{"compound": "tetragonal Mo2Cr", "space_group": "I4/mmm, #139", "system": "(110) surface plane, 6.5 Å film", "method": "WC", "remark": "doubtful", "electronic density of states near the Fermi level (within about 0.2 eV) [states/eV per atom]": 1.098}
{"compound": "rock salt NbC", "space_group": "Fm-3m, #225", "system": "(001) surface plane, 13.3 Å film", "method": "r2SCAN", "electronic density of states near the Fermi level (within about 0.2 eV) [states/eV per atom]": 0.314}
{"compound": "L11 NiCu", "space_group": "R-3m, #166", "system": "(10-10) surface plane, 4.3 Å film", "method": "PBEsol", "electronic density of states near the Fermi level (within about 0.2 eV) [states/eV per atom]": 1.161, "spin polarisation of the electronic states near the Fermi level [%]": -64.91, "maximum local spin moment [Bohr magnetons]": 0.615}
{"compound": "delta-TiH2", "space_group": "Fm-3m, #225", "system": "(111) surface plane, 12.8 Å film", "method": "r2SCAN", "electronic density of states near the Fermi level (within about 0.2 eV) [states/eV per atom]": 0.641}